formula & system & functional & remark & core-level Mg 2p3/2 binding-energy shift (relative to the substrate's own line) [eV] & initial-state part of the Mg 2p3/2 shift (relative to the substrate's own line) [eV] & final-state (screening) part of the Mg 2p3/2 shift (relative to the substrate's own line) [eV] \\
\hline
clean MgO(100) surface & surface Mg atom (bonded to 5 O, and to N of the adsorbate; 0.2 Å above the adsorbate-free surface's top heavy atom; one of 3 alike) beside intact adsorbed Sn(NMe2)4, coverage 0.71 per nm² & r²SCAN ΔSCF on r²SCAN+rVV10 geometries & its lab check passed, but had no case like this & 0.36 & 0.29 & 0.07 \\